DFT results

According to v2-sregTM, monoclinic VTe2 has a density of states within about 0.2 eV of the Fermi energy of 0.544 states/eV per atom.
According to BEEF-vdW, epsilon1-Cu3Ge (+1% (001) biaxial strain) has a density of states within about 0.2 eV of the Fermi energy of 0.266 states/eV per atom.